Calculated properties

MS0 predicts that MoNb2Si2 (P4/mbm) has a density of states within about 0.4 eV of the Fermi level of 0.583 states/eV per atom.
HSE03 predicts that Cd substituting for Mg in Mg2Rh2Al (P4/mbm) (1 in 12) has a density of states within about 0.4 eV of the Fermi level of 0.219 states/eV per atom.
GGA-PBEsol gives an arsenic atom occupying an indium lattice site (As(In)) in InPd3 (Pm-3m) (1 out of 8) a density of states within about 0.4 eV of the Fermi level of 0.725 states/eV per atom.
vdW-DF predicts that TiTaRu2Al4 (P4mm) has a density of states within about 0.4 eV of the Fermi level of 0.631 states/eV per atom.
r²SCAN predicts that AlHfRu4Ti2 (Pmmm) has a density of states within about 0.4 eV of the Fermi level of 0.365 states/eV per atom, a shear modulus (Hill average) of 109.2 GPa, a Young's modulus (Hill average) of 281.3 GPa, an energy of mixing from Hf3Ru4Al and Ti3Ru4Al in the Pmmm structure of 25.32 meV/atom, a Poisson's ratio (Hill average) of 0.288 and a longitudinal speed of sound in a polycrystal of 6.085 km/s.
GGA-PBEsol gives a nickel atom occupying a zinc lattice site (Ni(Zn)) in Al3Nb2Zn (P63/mmc) (1 out of 6) a density of states within about 0.4 eV of the Fermi level of 0.351 states/eV per atom.
r²SCAN predicts that AuIn (P63/mmc) has a density of states within about 0.4 eV of the Fermi level of 0.384 states/eV per atom.
rVV10 predicts that Ta substituting for Hf (next to 2 S, 1 Se and 3 Te) in Hf3S2SeTe3 (Cm) (1 in 9) has a density of states within about 0.4 eV of the Fermi level of 0.300 states/eV per atom.
optPBE-vdW gives a hafnium atom occupying a tantalum lattice site (Hf(Ta)) (site 2 of 3) in C4Ta3Ti3V2 (P3m1) (1 out of 12) a density of states within about 0.4 eV of the Fermi level of 0.714 states/eV per atom, a spin polarisation near the Fermi level of 14.59 % and a largest spin moment on one atom of 1.373 μB.
vdW-DF-cx gives Al3CoIrRh (P4mm) a density of states within about 0.4 eV of the Fermi level of 0.300 states/eV per atom, a spin polarisation near the Fermi level of 7.70 % and a largest spin moment on one atom of 0.295 μB.
r²SCAN predicts that a neutral vacancy on the tungsten sublattice (V(W)) (next to 3 Mo and 5 W) in Mo3W4 (C2/m) (calculated in a cell of 28 atoms) has a density of states within about 0.4 eV of the Fermi level of 0.502 states/eV per atom.
r2SCAN+SOC gives a magnesium atom occupying a niobium lattice site (Mg(Nb)) (11-fold site) in pentaniobium trisilicide (Nb5Si3) (Fmmm) (1 out of 20) a density of states within about 0.4 eV of the Fermi level of 0.359 states/eV per atom.
vdW-DF-cx predicts that a silver atom occupying a ruthenium lattice site (Ag(Ru)) (site 2 of 3) in Ni3Ru5 (P-6m2) (dopant: Ag, 20%) has a density of states within about 0.4 eV of the Fermi level of 1.280 states/eV per atom.
OFR2 gives a neutral vacancy on the molybdenum sublattice (V(Mo)) in ordered W1.5Mo1.5Al (R32) (calculated in a cell of 32 atoms) a density of states within about 0.4 eV of the Fermi level of 0.502 states/eV per atom.
HSE12s gives CoPt3 (P-6m2) a density of states within about 0.4 eV of the Fermi level of 0.654 states/eV per atom, a spin polarisation near the Fermi level of -31.20 % and a largest spin moment on one atom of 2.517 μB. As measured, CoPt3 (Cu3Au type, Pm-3m) has an ordered moment of 1.64 μB (for Co, atomically ordered).
HSE gives Pt5Cu7 (C2/m) a density of states within about 0.4 eV of the Fermi level of 0.352 states/eV per atom.
HSE predicts that a bismuth atom occupying a manganese lattice site (Bi(Mn)) in rock salt manganese mononitride (Fm-3m) (1 out of 16) (remark: not the ground state) has a density of states within about 0.4 eV of the Fermi level of 0.206 states/eV per atom, a spin polarisation near the Fermi level of 95.93 % and a largest spin moment on one atom of 3.947 μB.
HISS gives Ca substituting for V in A15 V3Pd (Pm-3n) (4.17% Ca) a density of states within about 0.4 eV of the Fermi level of 0.602 states/eV per atom.
HSE predicts that AuPdSn2Sr (Cmme) has a density of states within about 0.4 eV of the Fermi level of 0.351 states/eV per atom.
rVV10 gives Co2NiPtB4 (Cm) a density of states within about 0.4 eV of the Fermi level of 0.440 states/eV per atom.
HISS gives a neutral Ni vacancy in CaNiCuSi2 (I-4m2) (25-atom cell) a density of states within about 0.4 eV of the Fermi level of 0.348 states/eV per atom.
BLYP gives a neutral Si vacancy (6-fold site) in Ni2Si3 (P63/mmc) (40-atom cell) a density of states within about 0.4 eV of the Fermi level of 0.336 states/eV per atom.
r2SCAN+D3(BJ)-ATM+SOC gives MoPt2-type Pt2W a density of states within about 0.4 eV of the Fermi level of 0.495 states/eV per atom.
HSE gives Pt substituting for Ni in NiAlS2 (I-42d) (25% Pt) a density of states within about 0.4 eV of the Fermi level of 0.038 states/eV per atom, a spin polarisation near the Fermi level of -46.78 %, a net spin moment of the cell of 4 μB and a largest spin moment on one atom of 1.486 μB.
GGA-PBEsol gives a neutral vacancy on the iridium sublattice (V(Ir)) in Ca2Ir3Si (R-3m) (calculated in a cell of 24 atoms) a density of states within about 0.4 eV of the Fermi level of 0.580 states/eV per atom.
SCAN gives CoPt7 (Fm-3m) a density of states within about 0.4 eV of the Fermi level of 1.287 states/eV per atom, a spin polarisation near the Fermi level of -32.66 % and a largest spin moment on one atom of 2.351 μB.
PBEsol+SOC gives a nickel atom occupying an indium lattice site (Ni(In)) (4-fold site) in In3S4 (Fd-3m) (dopant: Ni, 16.7%) a density of states within about 0.4 eV of the Fermi level of 0.274 states/eV per atom, a net spin moment of the cell of 1.009 μB, a largest spin moment on one atom of 0.728 μB and a largest orbital moment on one atom, in size of 0.128 μB.
GGA-PBEsol predicts that a neutral carbon interstitial defect (C(i)) in NiTa (P4/mmm) (calculated in a cell of 32 atoms) has a density of states within about 0.4 eV of the Fermi level of 0.871 states/eV per atom.
GGA-PBEsol predicts that neutral interstitial tellurium (Te(i)) in Ba2GeTe5 (Cm) (calculated in a cell of 32 atoms) has a density of states within about 0.4 eV of the Fermi level of 0.217 states/eV per atom.
HSE gives AuC2Cr4Ga (P-6m2) a density of states within about 0.4 eV of the Fermi level of 0.550 states/eV per atom.
HSE gives a nitrogen atom occupying a carbon lattice site (N(C)) (site 1 of 3) in C5NbZr4 (R-3m) (dopant: N, 2.86%) a density of states within about 0.4 eV of the Fermi level of 0.184 states/eV per atom.
r²SCAN gives neutral interstitial zinc (Zn(i)) in Ir2Ti3Zn3 (P-62m) (calculated in a cell of 24 atoms) a density of states within about 0.4 eV of the Fermi level of 0.523 states/eV per atom.